| Crystal | Symmetry | Case | Theory | Remark | Result |
|---|---|---|---|---|---|
| Cd₇Se₃Te₄ | #160 | point defect As_Te (site 1 of 4), substitution level 1/12 | HSE06 | doubtful: it includes the strain energy of another functional's geometry | substitution energy 1.79 eV |
| Li₄Ca₂MgSi₂N₆ | #12 | point defect Bi_Si, substitution level 1/4 | SCAN | - | net spin moment of the cell 1 μB; largest spin moment on one atom 0.245 μB |